First-principles data

a-SiO$_2$ (4.1 OH/nm²), band of the O-H stretch of weakly hydrogen-bonded OH bonded to Si (one mode per cell) at the reacting site before the step O-H* + (O)2MoCl3* → (O)3MoCl2* + HCl (earlier: MoCl5 binds at O-H and loses Cl as HCl, then the grafted group loses Cl as HCl to another O-H), 1.5 nm² cell by PBEsol (remark: such values missed their lab check in r2SCAN+rVV10; one small patch, and a learned potential made the glass) → ω$_{harm}$ 3438 cm⁻¹